Calculated properties

crystal; system; method; remark; result
stepped silicon (001)-(2×1) surface, nonrebonded SB edge structure, all other surface sites capped by H; reaction CH3* + H* → CH4(g) (recombinative desorption) at two neighbouring atoms of a step's edge (Si-CH3 and Si-H), 4.73 nm² cell; r2SCAN+rVV10; -; ZPE contribution to the activation energy -0.11 eV
hydroxylated (0001) surface of α-Al2O3 with a bridging OH density of 15.3 nm⁻²; reaction O-H* + AlBr3 → O-AlBr2* + HBr (first ligand exchange), 1.37 nm² cell; r2SCAN+rVV10; -; "zero-point energy correction to the activation energy from the adsorbed state -0.16 eV; ΔZPE of the transition state relative to the separated reactants -0.12 eV; zero-point energy correction to the adsorption energy before reaction 0.03 eV; difference in zero-point energy between the separated products and the separated reactants (products minus reactants) -0.14 eV"
single-silanol-terminated (101) surface of α-cristobalite SiO2 with a hydroxyl density of 4.9 nm⁻²; "etch step (*O)HfF3 + HF(g) + H2O(g) → *OH + HfF4(g) + H2O(g) (HF breaking the last Hf-O back bond, with H2O as the proton's relay; once the site has reacted with 2 HF; Hf in place of the reacting Si atom; the site also has a dative bond to *OH), 1.63 nm² cell"; r2SCAN+rVV10; "the reference surface relaxed to a lower form; the saddle covers only a later part of the step"; "zero-point correction to the activation barrier (from the start of the path) -0.02 eV; ZPE(TS) − ZPE(separated reactants) 0.18 eV"
F-covered Cu(100) (1.0 F atoms per nm² on the terrace); etch step *CuF + *F → CuF2(g) (the Cu is an adatom, and takes F from the terrace), 1.01 nm² cell; r2SCAN+rVV10; -; zero-point-energy contribution to the activation barrier -0.02 eV
otherwise Cl-terminated Si(001)-(2×1) with rebonded SB steps; reaction Cl* + H* → HCl(g) (recombinative desorption) at two neighbouring rebonded atoms at a step's foot (Si-Cl and Ge-H), 4.73 nm² cell; r2SCAN+rVV10; the saddle may be that of another motion; ZPE contribution to the activation energy -0.04 eV
GaN(10-10) surface with one OH on every surface Ga atom and one H on every surface N atom; etch step *Ga + *OH + HCl(g) + H2O(g) → *Ga-Cl + H2O(g) + H2O(g) (HCl turning OH into H2O, with H2O as the proton's relay), 0.99 nm² cell; r2SCAN+rVV10; -; "zero-point correction to the activation barrier (from an intermediate) 0.01 eV; ZPE(TS) − ZPE(separated reactants) 0.23 eV; zero-point vibrational energy (ZPVE) correction to the coadsorption energy of the two unreacted molecules 0.15 eV; zero-point correction ΔE_ZPE to the energy of reaction from isolated reactants to isolated products 0.05 eV"
hydroxylated MgO(111) at a bridging OH density of 13.1 nm⁻²; reaction O-H* + SiMe3(NMe2) → O-SiMe3* + HNMe2 (first ligand exchange), 0.91 nm² cell; r2SCAN+rVV10; "other bonds change too; the saddle covers only part of the step"; "zero-point energy correction to the activation energy from the adsorbed state -0.02 eV; ΔZPE of the transition state relative to the separated reactants -0.02 eV"
β-Si3N4(0001) with 6.0 NH2 and 6.0 NH per nm²; "reaction N-AlEt2* + NH3 → N-AlEt(NH2)* + C2H6 (co-reactant's ligand exchange; following N-H* + AlEt3 → N-AlEt2* + C2H6; the grafted Al is bonded to one N and two NH2 of the surface), 1.50 nm² cell"; r2SCAN+rVV10; -; "zero-point energy correction to the activation energy from the adsorbed state -0.02 eV; ΔZPE of the transition state relative to the separated reactants 0.05 eV; zero-point energy correction to the adsorption energy before reaction 0.07 eV; difference in zero-point energy between the separated products and the separated reactants (products minus reactants) 0.08 eV"
otherwise clean Ge(001)-2×1; "reaction SiCl2* → SiCl* + Cl* (decomposition of an adsorbed fragment; the group's Cl moves to a surface Ge atom that is bonded to its site) bridging neighbouring atoms of two dimers in one row (Ge and Ge), 2.56 nm² cell"; r2SCAN+rVV10; -; "ZPE contribution to the activation energy -0.02 eV; zero-point correction to ΔE_rxn -0.01 eV"
otherwise clean (001) surface of GaAs in the β2(2×4) structure; "reaction AsH2* → AsH* + H* (decomposition of an adsorbed fragment; the group's H moves to a surface As atom that is three or more bonds from its site, and its As atom bonds to a surface Ga atom that is two bonds from its site) at a threefold atom at the trench's edge and the dimer atom that it bears (Ga-AsH2 and As-H), 2.55 nm² cell"; r2SCAN+rVV10; -; "ZPE contribution to the activation energy -0.07 eV; zero-point correction to ΔE_rxn 0.01 eV"
hydroxylated monoclinic-phase HfO2 (001), bridging OH site density 7.6 per nm²; reaction O-H* + Ti(OiPr)4 → O-Ti(OiPr)3* + iPrOH (first ligand exchange), 1.06 nm² cell; r2SCAN+rVV10; crowded by its periodic images; "zero-point energy correction to the activation energy from the adsorbed state -0.12 eV; ΔZPE of the transition state relative to the separated reactants -0.11 eV"
bare Rh(111) facet; reaction MoCl5 → MoCl4* + Cl* (dissociative adsorption), 0.99 nm² cell; r2SCAN+rVV10; r2SCAN+rVV10's magnetism here may be an artefact; "zero-point energy correction to the activation energy from the adsorbed state -0.01 eV; ΔZPE of the transition state relative to the separated reactants 0.01 eV; zero-point energy correction to the adsorption energy before reaction 0.02 eV; zero-point vibrational energy (ZPVE) correction to the reaction energy of the product relative to the separated reactants 0.01 eV"
F-covered Mo(110) (0.9 F atoms per nm² on the terrace); etch step *MoF3 + *F → MoF4(g) (the Mo is an adatom, and takes F from the terrace), 1.12 nm² cell; r2SCAN+rVV10; a structure isn't fully relaxed; zero-point-energy contribution to the activation barrier -0.01 eV
amorphous InGaZnO4 surface with 6.9 OH nm⁻²; etch step *Ga + *OH + HF(g) + HF(g) → *Ga-F + HF(g) + H2O(g) (HF turning OH into H2O, with a second HF as the proton's relay, with its F going to Ga), 1.16 nm² cell; r2SCAN+rVV10; "one patch of a glass that a learned potential made; the saddle covers only a later part of the step; the surface is metastable, as it has a lower form"; "ΔE_ZPE for the forward barrier, taken from the beginning of the path 0.02 eV; zero-point correction to the apparent activation barrier, measured from the separated reactants 0.18 eV"